Computed values

Formula	Space group	System	Method	Result
CsRbNa2Ti2O6	Amm2, no. 38	+1.2% uniaxial deformation along [100]	r2SCAN meta-GGA	longest distance from Cs to its first shell of neighbours 3.710 Å; mean transverse strain -0.289 %
Na2CdZn3AlGaO8	P1, no. 1	-	DFT (PBEsol)	shear modulus (Hill average) 35.83 GPa; Young's modulus (Hill average) 96.85 GPa; Poisson's ratio (Hill average) 0.351; longitudinal speed of sound in a polycrystal 5.740 km/s; transverse speed of sound in a polycrystal 2.748 km/s